Calculated properties

* tetragonal Cs$_{2}$SrV$_{4}$O$_{12}$ (No. 123): r2SCAN+rVV10 G-modulus 27 GPa, Young's modulus 70 GPa
* triclinic K$_{35}$F$_{37}$ (No. 2): r2SCAN+rVV10 E$_{f}$ -2.88 eV/atom